DFT results

[PBE0-D3(BJ)] gaseous [ZnCl(OMe)]2: dipole moment μ = 0.02 D, E(HOMO) = -8.29 eV, calculated HOMO-LUMO separation = 6.87 eV, zero-point vibrational energy = 228.8 kJ mol⁻¹, standard molar entropy at 298 K = 488 J/(mol K), harmonic frequency of the strongest IR band = 1113 cm^-1
[ωB97M-V without VV10//ωB97X-D3(BJ)] gaseous GaMe2(tBu), name: (tert-butyl)dimethylgallium: molecular dipole moment = 0.13 D